Relaxed structures from a DFT study of an adlayer of Cp on Al-terminated D023-ZrAl3(110)

They can include metastable forms and reference structures, such as a clean host or a free molecule. Learned potentials proposed many of the starting structures, and made any amorphous part.

A slab (Al110C30H30Zr30), relaxed in rev-vdW-DF2 with the first 80 atoms held:
200
Lattice="16.5987 0 0 -7.5872 14.7631 0 0 0 27.5" pbc="T T F"
Al 8.299 0 6
Al 15.389 0.738 6
Al 5.881 1.476 6
Al 12.971 2.215 6
Al 3.462 2.953 6
Al 10.552 3.691 6
Al 1.044 4.429 6
Al 8.134 5.167 6
Al -1.375 5.905 6
Al 5.715 6.643 6
Al -3.794 7.382 6
Al 3.296 8.12 6
Al 10.386 8.858 6
Al 0.878 9.596 6
Al 7.968 10.334 6
Al -1.541 11.072 6
Al 5.549 11.81 6
Al -3.959 12.549 6
Al 3.131 13.287 6
Al -6.378 14.025 6
Al 3.546 0.37 7.417
Zr 10.692 1.2 7.417
Zr 1.07 1.753 7.417
Al 8.216 2.583 7.417
Al -1.292 3.323 7.417
Zr 5.854 4.153 7.417
Zr 12.831 4.705 7.417
Al 3.379 5.535 7.417
Al 10.47 6.275 7.417
Zr 1.017 7.105 7.417
Zr 7.994 7.658 7.417
Al -1.458 8.488 7.417
Al 5.633 9.228 7.417
Zr -3.82 10.058 7.417
Zr 3.157 10.611 7.417
Al 10.303 11.441 7.417
Al 0.796 12.181 7.417
Zr 7.942 13.011 7.417
Zr -1.68 13.563 7.417
Al 5.466 14.393 7.417
Al 8.299 0 8.834
Al 15.389 0.738 8.834
Al 5.881 1.476 8.834
Al 12.971 2.215 8.834
Al 3.462 2.953 8.834
Al 10.552 3.691 8.834
Al 1.044 4.429 8.834
Al 8.134 5.167 8.834
Al -1.375 5.905 8.834
Al 5.715 6.643 8.834
Al -3.794 7.382 8.834
Al 3.296 8.12 8.834
Al 10.386 8.858 8.834
Al 0.878 9.596 8.834
Al 7.968 10.334 8.834
Al -1.541 11.072 8.834
Al 5.549 11.81 8.834
Al -3.959 12.549 8.834
Al 3.131 13.287 8.834
Al -6.378 14.025 8.834
Zr 3.488 0.276 10.25
Al 10.634 1.106 10.25
Al 1.127 1.846 10.25
Zr 8.273 2.676 10.25
Zr -1.349 3.229 10.25
Al 5.797 4.059 10.25
Al 12.889 4.799 10.25
Zr 3.436 5.629 10.25
Zr 10.413 6.182 10.25
Al 0.96 7.012 10.25
Al 8.051 7.752 10.25
Zr -1.401 8.582 10.25
Zr 5.576 9.134 10.25
Al -3.877 9.964 10.25
Al 3.214 10.704 10.25
Zr 10.36 11.534 10.25
Zr 0.738 12.087 10.25
Al 7.885 12.917 10.25
Al -1.623 13.657 10.25
Zr 5.523 14.487 10.25
Al 8.299 0.006 11.582
Al 5.887 1.478 11.58
Al 3.462 2.955 11.57
Al 1.042 4.43 11.57
Al -1.374 5.91 11.58
Al -3.784 7.383 11.584
Al 10.384 8.86 11.582
Al 7.958 10.335 11.614
Al 5.552 11.802 11.631
Al 3.132 13.286 11.571
Al 15.381 0.74 11.697
Al 12.982 2.209 11.7
Al 10.544 3.695 11.704
Al 8.14 5.168 11.7
Al 5.705 6.652 11.699
Al 3.308 8.115 11.699
Al 0.871 9.601 11.696
Al -1.533 11.066 11.698
Al -3.967 12.554 11.704
Al -6.373 14.018 11.699
Zr 10.693 1.195 13.047
Zr 1.083 1.767 13.022
Zr 5.853 4.14 13.029
Zr 12.837 4.72 13.037
Zr 1.009 7.098 13.037
Zr 7.993 7.669 13.044
Zr -3.822 10.054 13.048
Zr 3.159 10.619 13.034
Zr 7.939 13.005 13.039
Zr -1.668 13.574 13.034
Al -1.404 8.58 13.336
Al 5.587 9.162 13.32
Al 3.474 0.246 13.429
Al 8.286 2.691 13.366
Al -1.355 3.212 13.384
Al 3.452 5.653 13.388
Al 10.369 11.557 13.406
Al 0.723 12.059 13.424
Al 5.529 14.477 13.381
Al 10.385 6.146 13.461
Al 8.304 -0.001 14.223
Al 5.879 1.477 14.217
Al 3.466 2.949 14.201
Al 1.047 4.426 14.202
Al -1.375 5.901 14.22
Al 12.79 7.38 14.228
Al 10.378 8.854 14.218
Al 3.119 13.284 14.202
Al 7.976 10.366 14.365
Al 5.557 11.82 14.412
Al 15.426 0.713 14.594
Al 12.945 2.243 14.595
Al 10.591 3.656 14.639
Al 8.072 5.186 14.63
Al 5.744 6.624 14.602
Al 3.267 8.162 14.601
Al 0.919 9.557 14.6
Al -1.571 11.077 14.603
Al -3.901 12.531 14.633
Al -6.421 14.058 14.623
H 6.531 9.128 16.323
C 6.679 10.181 16.539
H 4.576 10.971 16.598
C 5.645 11.19 16.566
C 14.832 1.048 16.714
C 13.517 1.7 16.737
H 8.253 2.869 16.686
C 5.162 6.91 16.734
C -0.002 9.626 16.726
C -1.136 10.55 16.719
H 10.421 11.901 16.744
C 8.848 3.777 16.782
C 4.022 7.837 16.767
H -0.113 8.544 16.799
C -5.549 12.787 16.798
C -4.121 12.795 16.85
H 12.587 1.159 16.926
C 10.272 3.837 16.862
C 8.345 5.099 16.899
H -2.151 10.203 16.927
C -5.999 14.131 16.888
C -0.808 2.065 17.006
C 13.748 3.071 17.032
H 5.19 4.679 17.013
C 4.619 5.607 16.981
C 2.864 7.059 17.012
H 4.132 8.897 16.996
C 7.869 10.772 17.01
H 7.366 14.754 16.953
C 2.746 0.2 17.088
H 0.27 1.922 17.053
H 10.885 2.966 17.102
C -1.466 3.291 17.149
H 12.983 3.837 17.132
C 10.623 5.214 17.129
H 7.305 5.336 17.115
C 3.232 5.699 17.1
C 9.467 5.97 17.143
H 6.152 7.219 17.081
H 1.851 7.442 17.114
C 1.146 10.382 17.075
C -0.613 11.831 17.089
H -3.534 11.914 17.112
C 6.241 12.369 17.122
C -3.716 14.163 17.075
H -7.025 14.421 17.107
H 2.733 1.285 17.178
H 2.545 4.863 17.223
H 11.635 5.601 17.233
H 2.151 9.985 17.204
H 8.815 10.25 17.153
H -1.194 12.747 17.177
H -2.687 14.511 17.155
H -0.989 4.257 17.305
H 9.409 7.052 17.257
C 0.77 11.733 17.251
H 5.708 13.3 17.311
C 7.59 12.121 17.362
H 1.45 12.558 17.455
H 8.311 12.821 17.774

A slab (Al110C35H35Zr30), relaxed in rev-vdW-DF2 with the first 80 atoms held:
210
Lattice="16.5987 0 0 -7.5872 14.7631 0 0 0 27.5" pbc="T T F"
Al 8.299 0 6
Al 15.389 0.738 6
Al 5.881 1.476 6
Al 12.971 2.215 6
Al 3.462 2.953 6
Al 10.552 3.691 6
Al 1.044 4.429 6
Al 8.134 5.167 6
Al -1.375 5.905 6
Al 5.715 6.643 6
Al -3.794 7.382 6
Al 3.296 8.12 6
Al 10.386 8.858 6
Al 0.878 9.596 6
Al 7.968 10.334 6
Al -1.541 11.072 6
Al 5.549 11.81 6
Al -3.959 12.549 6
Al 3.131 13.287 6
Al -6.378 14.025 6
Al 3.546 0.37 7.417
Zr 10.692 1.2 7.417
Zr 1.07 1.753 7.417
Al 8.216 2.583 7.417
Al -1.292 3.323 7.417
Zr 5.854 4.153 7.417
Zr 12.831 4.705 7.417
Al 3.379 5.535 7.417
Al 10.47 6.275 7.417
Zr 1.017 7.105 7.417
Zr 7.994 7.658 7.417
Al -1.458 8.488 7.417
Al 5.633 9.228 7.417
Zr -3.82 10.058 7.417
Zr 3.157 10.611 7.417
Al 10.303 11.441 7.417
Al 0.796 12.181 7.417
Zr 7.942 13.011 7.417
Zr -1.68 13.563 7.417
Al 5.466 14.393 7.417
Al 8.299 0 8.834
Al 15.389 0.738 8.834
Al 5.881 1.476 8.834
Al 12.971 2.215 8.834
Al 3.462 2.953 8.834
Al 10.552 3.691 8.834
Al 1.044 4.429 8.834
Al 8.134 5.167 8.834
Al -1.375 5.905 8.834
Al 5.715 6.643 8.834
Al -3.794 7.382 8.834
Al 3.296 8.12 8.834
Al 10.386 8.858 8.834
Al 0.878 9.596 8.834
Al 7.968 10.334 8.834
Al -1.541 11.072 8.834
Al 5.549 11.81 8.834
Al -3.959 12.549 8.834
Al 3.131 13.287 8.834
Al -6.378 14.025 8.834
Zr 3.488 0.276 10.25
Al 10.634 1.106 10.25
Al 1.127 1.846 10.25
Zr 8.273 2.676 10.25
Zr -1.349 3.229 10.25
Al 5.797 4.059 10.25
Al 12.889 4.799 10.25
Zr 3.436 5.629 10.25
Zr 10.413 6.182 10.25
Al 0.96 7.012 10.25
Al 8.051 7.752 10.25
Zr -1.401 8.582 10.25
Zr 5.576 9.134 10.25
Al -3.877 9.964 10.25
Al 3.214 10.704 10.25
Zr 10.36 11.534 10.25
Zr 0.738 12.087 10.25
Al 7.885 12.917 10.25
Al -1.623 13.657 10.25
Zr 5.523 14.487 10.25
Al 8.297 -0.001 11.57
Al 5.873 1.473 11.63
Al 3.467 2.942 11.617
Al 1.042 4.426 11.573
Al -3.79 7.384 11.563
Al 10.384 8.858 11.569
Al 7.968 10.337 11.567
Al 5.548 11.811 11.573
Al 3.132 13.287 11.574
Al 15.381 0.752 11.704
Al 12.98 2.215 11.699
Al 10.54 3.698 11.699
Al 8.136 5.16 11.698
Al -1.373 5.911 11.653
Al 5.707 6.643 11.698
Al 3.306 8.117 11.698
Al 0.87 9.599 11.696
Al -1.532 11.064 11.697
Al -3.968 12.554 11.698
Al -6.366 14.019 11.704
Zr 10.682 1.196 13.037
Zr 1.073 1.75 13.049
Zr 5.85 4.146 13.038
Zr 12.832 4.72 13.033
Zr 1.031 7.106 13.011
Zr 7.998 7.675 13.02
Zr -3.823 10.047 13.04
Zr 3.163 10.627 13.025
Zr 7.927 13.003 13.022
Zr -1.675 13.565 13.032
Al 3.498 0.289 13.335
Al -1.404 8.541 13.335
Al 8.256 2.671 13.372
Al -1.33 3.277 13.383
Al 3.453 5.649 13.419
Al 10.386 6.155 13.402
Al 5.554 9.11 13.42
Al 10.37 11.554 13.38
Al 0.723 12.055 13.412
Al 5.531 14.511 13.4
Al 1.063 4.42 14.238
Al 12.774 7.377 14.191
Al 10.375 8.856 14.2
Al 7.958 10.337 14.196
Al 5.545 11.812 14.207
Al 3.126 13.286 14.211
Al 0.712 14.748 14.201
Al 5.878 1.482 14.409
Al 3.483 2.969 14.367
Al -1.38 5.909 14.481
Al 15.433 0.715 14.615
Al 12.933 2.257 14.585
Al 10.593 3.666 14.597
Al 8.091 5.177 14.601
Al 5.767 6.625 14.627
Al 3.249 8.163 14.629
Al 0.894 9.548 14.601
Al -1.585 11.087 14.596
Al -3.903 12.536 14.604
Al -6.427 14.023 14.618
H 3.018 1.136 16.347
H 1.249 6.256 16.436
C 3.894 1.75 16.538
H -1.211 7.343 16.47
H 5.56 0.24 16.619
C 5.262 1.289 16.573
C -1.014 6.267 16.565
C 14.897 1.245 16.717
C 13.672 2.05 16.676
C 9.694 3.823 16.741
C 8.617 4.814 16.712
C 0.292 9.805 16.725
C -1.052 10.387 16.738
C -5.957 13.549 16.733
H 9.53 2.749 16.838
H 13.706 3.133 16.812
C 0.344 5.784 16.819
H 3.758 5.904 16.803
C 4.263 6.867 16.82
C -4.557 13.108 16.791
H -0.727 1.695 16.93
C 5.669 7.075 16.882
C 3.626 8.146 16.855
H -1.957 9.792 16.867
C 12.602 1.186 17.037
C 3.884 3.094 16.965
H 7.592 4.536 16.966
C 9.22 6.072 17.038
H 0.456 8.759 16.999
C 4.667 9.129 17.045
C 1.192 10.87 17.049
C -4.565 11.713 17.012
H 8.767 12.319 16.951
C 9.854 12.366 16.955
H -3.723 13.777 16.996
H 11.552 1.47 17.104
C 6.045 2.37 17.093
H 2.991 3.706 17.09
C 10.886 4.517 17.054
H 6.396 6.299 17.113
H 8.696 7.025 17.092
H 2.581 8.278 17.137
C 5.889 8.487 17.052
H 6.865 8.966 17.121
H 4.512 10.204 17.108
H 2.274 10.777 17.12
H -3.687 11.084 17.14
C 10.692 11.265 17.078
C -0.903 11.763 17.05
H -6.253 14.532 17.116
C 6.913 14.697 17.113
H 11.865 4.062 17.192
C 10.593 5.894 17.196
H 10.376 10.228 17.188
C 0.471 12.056 17.194
H -1.714 12.48 17.169
H 7.117 2.325 17.28
C 5.212 3.467 17.303
H 7.585 13.858 17.261
C 5.52 14.655 17.253
C -1.874 5.45 17.402
H 11.323 6.682 17.377
H 0.893 13.044 17.368
H 13.648 5.586 17.496
H 4.927 13.771 17.48
H 5.509 4.439 17.688
C 0.265 4.697 17.676
H 1.1 4.094 18.034
C -1.104 4.497 18.041
H -1.468 3.716 18.707

A slab (Al110C35H35Zr30), relaxed in rev-vdW-DF2 with the first 80 atoms held:
210
Lattice="16.5987 0 0 -7.5872 14.7631 0 0 0 27.5" pbc="T T F"
Al 8.299 0 6
Al 15.389 0.738 6
Al 5.881 1.476 6
Al 12.971 2.215 6
Al 3.462 2.953 6
Al 10.552 3.691 6
Al 1.044 4.429 6
Al 8.134 5.167 6
Al -1.375 5.905 6
Al 5.715 6.643 6
Al -3.794 7.382 6
Al 3.296 8.12 6
Al 10.386 8.858 6
Al 0.878 9.596 6
Al 7.968 10.334 6
Al -1.541 11.072 6
Al 5.549 11.81 6
Al -3.959 12.549 6
Al 3.131 13.287 6
Al -6.378 14.025 6
Al 3.546 0.37 7.417
Zr 10.692 1.2 7.417
Zr 1.07 1.753 7.417
Al 8.216 2.583 7.417
Al -1.292 3.323 7.417
Zr 5.854 4.153 7.417
Zr 12.831 4.705 7.417
Al 3.379 5.535 7.417
Al 10.47 6.275 7.417
Zr 1.017 7.105 7.417
Zr 7.994 7.658 7.417
Al -1.458 8.488 7.417
Al 5.633 9.228 7.417
Zr -3.82 10.058 7.417
Zr 3.157 10.611 7.417
Al 10.303 11.441 7.417
Al 0.796 12.181 7.417
Zr 7.942 13.011 7.417
Zr -1.68 13.563 7.417
Al 5.466 14.393 7.417
Al 8.299 0 8.834
Al 15.389 0.738 8.834
Al 5.881 1.476 8.834
Al 12.971 2.215 8.834
Al 3.462 2.953 8.834
Al 10.552 3.691 8.834
Al 1.044 4.429 8.834
Al 8.134 5.167 8.834
Al -1.375 5.905 8.834
Al 5.715 6.643 8.834
Al -3.794 7.382 8.834
Al 3.296 8.12 8.834
Al 10.386 8.858 8.834
Al 0.878 9.596 8.834
Al 7.968 10.334 8.834
Al -1.541 11.072 8.834
Al 5.549 11.81 8.834
Al -3.959 12.549 8.834
Al 3.131 13.287 8.834
Al -6.378 14.025 8.834
Zr 3.488 0.276 10.25
Al 10.634 1.106 10.25
Al 1.127 1.846 10.25
Zr 8.273 2.676 10.25
Zr -1.349 3.229 10.25
Al 5.797 4.059 10.25
Al 12.889 4.799 10.25
Zr 3.436 5.629 10.25
Zr 10.413 6.182 10.25
Al 0.96 7.012 10.25
Al 8.051 7.752 10.25
Zr -1.401 8.582 10.25
Zr 5.576 9.134 10.25
Al -3.877 9.964 10.25
Al 3.214 10.704 10.25
Zr 10.36 11.534 10.25
Zr 0.738 12.087 10.25
Al 7.885 12.917 10.25
Al -1.623 13.657 10.25
Zr 5.523 14.487 10.25
Al 8.297 0.008 11.608
Al 5.889 1.477 11.637
Al 3.46 2.952 11.564
Al 1.042 4.43 11.568
Al -1.376 5.903 11.568
Al 12.803 7.38 11.569
Al 10.387 8.857 11.57
Al 7.968 10.332 11.565
Al 5.548 11.818 11.628
Al 3.14 13.289 11.617
Al 15.379 0.742 11.696
Al 12.977 2.204 11.705
Al 10.538 3.69 11.707
Al 8.141 5.158 11.698
Al 5.705 6.648 11.698
Al 3.304 8.119 11.697
Al 0.874 9.603 11.701
Al -1.531 11.069 11.702
Al -3.963 12.554 11.693
Al -6.368 14.019 11.697
Zr 1.073 1.756 13.039
Zr 5.845 4.144 13.027
Zr 12.838 4.718 13.019
Zr 1.005 7.091 13.02
Zr 7.996 7.662 13.042
Zr -3.829 10.041 13.018
Zr 3.162 10.614 13.042
Zr 7.941 13.002 13.024
Zr -1.679 13.563 13.035
Zr 10.688 1.196 13.056
Al 8.252 2.647 13.338
Al 5.51 14.464 13.329
Al 3.502 0.282 13.373
Al -1.363 3.205 13.387
Al 3.445 5.653 13.389
Al 10.396 6.155 13.396
Al -1.384 8.613 13.423
Al 5.573 9.142 13.379
Al 10.375 11.551 13.383
Al 0.73 12.07 13.425
Al 3.451 2.968 14.19
Al 1.04 4.433 14.201
Al -1.379 5.91 14.198
Al -3.79 7.381 14.2
Al 10.393 8.856 14.203
Al 7.988 10.332 14.192
Al 0.693 14.745 14.335
Al 5.872 1.452 14.431
Al 5.555 11.799 14.406
Al 3.127 13.257 14.366
Al 15.416 0.685 14.601
Al 12.942 2.252 14.621
Al 10.597 3.673 14.624
Al 8.073 5.166 14.602
Al 5.755 6.605 14.598
Al 3.264 8.139 14.598
Al 0.921 9.557 14.627
Al -1.598 11.1 14.633
Al -3.933 12.528 14.582
Al -6.429 14.047 14.598
H 4.749 14.45 16.32
C 6.354 1.733 16.549
H 8.617 1.652 16.514
H 6.171 2.809 16.5
C 4.561 13.404 16.541
C 5.543 12.352 16.571
H 6.621 12.516 16.618
C 7.673 1.147 16.712
C 13.575 1.981 16.745
C 10.063 4.072 16.743
C 5.19 7.258 16.746
C 3.827 7.795 16.711
C -4.511 12.909 16.688
C -5.635 13.847 16.728
C 14.662 0.991 16.776
C 8.687 4.585 16.768
C -1.419 10.747 16.846
C 0.01 10.784 16.81
H 0.62 11.685 16.775
H 2.081 0.157 16.876
H 6.077 7.88 16.877
C 0.484 9.446 16.887
H -3.493 13.242 16.899
C -0.736 1.702 17.012
C 14.196 3.25 16.991
H 7.823 3.951 16.964
H 13.681 4.206 17.026
C 10.905 5.202 17.01
C 8.765 5.975 17.018
C 2.958 6.704 17.029
H 3.627 8.837 16.97
C -1.8 9.371 17.049
C -5.042 11.627 17.024
C 3.331 12.858 16.952
H 6.914 14.699 16.989
H 0.252 1.26 17.117
H 12.572 1.735 17.109
C -1.025 3.081 17.105
H 10.297 3.062 17.092
H 11.99 5.179 17.058
C 5.083 5.882 17.064
C 10.124 6.348 17.126
H 7.919 6.651 17.123
H 1.871 6.76 17.075
H -0.626 7.506 17.146
C -0.66 8.591 17.065
H -2.823 9.005 17.116
H 1.511 9.168 17.116
H -4.468 10.703 17.07
C 4.879 11.187 17.085
H -2.028 11.614 17.103
C 9.813 13.093 17.078
H 2.414 13.425 17.086
C 5.427 0.817 17.157
H 4.353 0.983 17.24
H -0.291 3.876 17.228
H 5.916 5.195 17.202
C 3.717 5.544 17.192
C 10.176 11.737 17.211
H 8.813 13.495 17.222
H 10.493 7.364 17.26
H 5.365 10.23 17.269
C 3.537 11.491 17.29
H 3.327 4.543 17.372
H 9.491 10.914 17.41
C -0.077 14.677 17.354
H 0.717 13.995 17.648
C -1.454 14.473 17.618
H 2.772 10.816 17.666
H -1.868 13.61 18.137

A slab (Al110C35H35Zr30), relaxed in rev-vdW-DF2 with the first 80 atoms held:
210
Lattice="16.5987 0 0 -7.5872 14.7631 0 0 0 27.5" pbc="T T F"
Al 8.299 0 6
Al 15.389 0.738 6
Al 5.881 1.476 6
Al 12.971 2.215 6
Al 3.462 2.953 6
Al 10.552 3.691 6
Al 1.044 4.429 6
Al 8.134 5.167 6
Al -1.375 5.905 6
Al 5.715 6.643 6
Al -3.794 7.382 6
Al 3.296 8.12 6
Al 10.386 8.858 6
Al 0.878 9.596 6
Al 7.968 10.334 6
Al -1.541 11.072 6
Al 5.549 11.81 6
Al -3.959 12.549 6
Al 3.131 13.287 6
Al -6.378 14.025 6
Al 3.546 0.37 7.417
Zr 10.692 1.2 7.417
Zr 1.07 1.753 7.417
Al 8.216 2.583 7.417
Al -1.292 3.323 7.417
Zr 5.854 4.153 7.417
Zr 12.831 4.705 7.417
Al 3.379 5.535 7.417
Al 10.47 6.275 7.417
Zr 1.017 7.105 7.417
Zr 7.994 7.658 7.417
Al -1.458 8.488 7.417
Al 5.633 9.228 7.417
Zr -3.82 10.058 7.417
Zr 3.157 10.611 7.417
Al 10.303 11.441 7.417
Al 0.796 12.181 7.417
Zr 7.942 13.011 7.417
Zr -1.68 13.563 7.417
Al 5.466 14.393 7.417
Al 8.299 0 8.834
Al 15.389 0.738 8.834
Al 5.881 1.476 8.834
Al 12.971 2.215 8.834
Al 3.462 2.953 8.834
Al 10.552 3.691 8.834
Al 1.044 4.429 8.834
Al 8.134 5.167 8.834
Al -1.375 5.905 8.834
Al 5.715 6.643 8.834
Al -3.794 7.382 8.834
Al 3.296 8.12 8.834
Al 10.386 8.858 8.834
Al 0.878 9.596 8.834
Al 7.968 10.334 8.834
Al -1.541 11.072 8.834
Al 5.549 11.81 8.834
Al -3.959 12.549 8.834
Al 3.131 13.287 8.834
Al -6.378 14.025 8.834
Zr 3.488 0.276 10.25
Al 10.634 1.106 10.25
Al 1.127 1.846 10.25
Zr 8.273 2.676 10.25
Zr -1.349 3.229 10.25
Al 5.797 4.059 10.25
Al 12.889 4.799 10.25
Zr 3.436 5.629 10.25
Zr 10.413 6.182 10.25
Al 0.96 7.012 10.25
Al 8.051 7.752 10.25
Zr -1.401 8.582 10.25
Zr 5.576 9.134 10.25
Al -3.877 9.964 10.25
Al 3.214 10.704 10.25
Zr 10.36 11.534 10.25
Zr 0.738 12.087 10.25
Al 7.885 12.917 10.25
Al -1.623 13.657 10.25
Zr 5.523 14.487 10.25
Al 8.297 0.009 11.617
Al 5.889 1.478 11.628
Al 3.46 2.952 11.566
Al 1.043 4.429 11.57
Al -1.376 5.903 11.569
Al 12.803 7.38 11.568
Al 10.388 8.857 11.568
Al 7.968 10.332 11.563
Al 5.546 11.818 11.638
Al 3.139 13.289 11.607
Al 15.378 0.74 11.698
Al 12.977 2.201 11.706
Al 10.54 3.691 11.705
Al 8.142 5.16 11.696
Al 5.705 6.649 11.697
Al 3.303 8.118 11.693
Al 0.87 9.603 11.701
Al -1.533 11.073 11.7
Al -3.964 12.556 11.697
Al -6.369 14.018 11.698
Zr 1.072 1.756 13.041
Zr 5.847 4.147 13.024
Zr 12.84 4.716 13.02
Zr 1.006 7.09 13.017
Zr 7.995 7.662 13.04
Zr -3.827 10.041 13.02
Zr 3.156 10.611 13.036
Zr 7.939 12.998 13.027
Zr -1.678 13.57 13.041
Zr 10.689 1.195 13.056
Al 8.26 2.654 13.33
Al 5.506 14.453 13.336
Al 3.498 0.279 13.376
Al -1.366 3.201 13.399
Al 3.443 5.647 13.379
Al 10.399 6.159 13.384
Al -1.382 8.611 13.422
Al 5.574 9.147 13.376
Al 10.379 11.556 13.393
Al 0.727 12.071 13.425
Al 3.452 2.969 14.193
Al 1.038 4.433 14.203
Al -1.378 5.907 14.2
Al -3.788 7.38 14.197
Al 10.392 8.858 14.201
Al 7.988 10.331 14.189
Al 3.123 13.26 14.331
Al 5.87 1.475 14.406
Al 5.533 11.789 14.433
Al 0.689 14.744 14.368
Al 15.415 0.684 14.602
Al 12.93 2.242 14.624
Al 10.6 3.688 14.62
Al 8.073 5.167 14.602
Al 5.755 6.605 14.596
Al 3.264 8.131 14.582
Al 0.928 9.556 14.633
Al -1.594 11.095 14.626
Al -3.926 12.533 14.598
Al -6.429 14.047 14.599
H 8.617 1.969 16.307
C 7.772 1.325 16.533
H 6.613 12.647 16.512
H 4.476 14.306 16.521
C 6.388 1.719 16.572
H 6.043 2.753 16.614
C 5.57 12.324 16.553
C 13.514 1.922 16.743
C 10.08 4.15 16.743
C 5.204 7.208 16.729
C 3.855 7.776 16.688
C -4.476 12.888 16.709
C 4.452 13.237 16.719
C -5.573 13.859 16.744
C 14.622 0.959 16.764
C 8.693 4.638 16.778
C -0.067 10.834 16.809
H 0.473 11.778 16.774
H 2.165 0.17 16.865
H 6.097 7.816 16.882
H 3.683 8.832 16.906
C 0.527 9.535 16.851
C -1.479 10.671 16.88
C 0.263 14.746 16.95
C -0.794 1.694 17.02
C 14.101 3.201 17.017
H 7.839 3.997 16.991
C 10.902 5.3 16.984
H 11.989 5.302 17.013
C 8.749 6.032 17.01
C 2.959 6.714 17.018
C -0.542 8.587 17.05
C -5.055 11.619 17.034
H -3.456 13.183 16.964
H 6.891 14.661 16.96
C 5.658 0.599 17.095
H 0.206 1.276 17.121
H 12.512 1.643 17.083
C -1.117 3.065 17.134
H 10.339 3.152 17.112
H 13.558 4.141 17.073
C 5.062 5.839 17.073
C 10.101 6.432 17.098
H 7.892 6.692 17.118
H 1.875 6.798 17.061
H -0.42 7.507 17.119
H -2.733 8.821 17.14
C -1.743 9.268 17.061
H 1.573 9.367 17.105
H -4.511 10.676 17.082
H -2.179 11.472 17.111
C -6.75 13.141 17.066
H 1.187 14.19 17.082
H 5.88 5.135 17.216
C 3.691 5.537 17.202
H 10.453 7.456 17.219
H 5.801 10.197 17.234
C 5.169 11.081 17.155
C 10.168 11.77 17.199
H 8.859 13.573 17.206
H 4.587 0.596 17.288
H -0.403 3.875 17.272
C -1.045 14.307 17.3
H 3.275 4.549 17.396
H 9.452 10.97 17.383
C 3.423 12.533 17.356
C 3.861 11.21 17.614
H 2.456 12.933 17.65
H -1.293 13.321 17.684
H 3.276 10.449 18.129
